First-principles data

compound & case & functional & remark & orientationally averaged static dielectric constant & ε⊥(ω = 0) normal to the layers & static dielectric tensor component εaa & total (electronic + ionic) dielectric constant along b & static permittivity εc \\
\hline
anatase-based superlattice with TiO₂ and ZrO₂ layers parallel to the (100) plane & 2 and 1 cation planes in turn, stress-free, space group C2/m, the ideal anatase cell's axes, single domain at 0 K and fixed strain & r2SCAN+rVV10 with PBEsol's Born charges and ε∞ & this method missed its lab check & 56.4 & 55.5 & 55.5 & 88.1 & 25.7 \\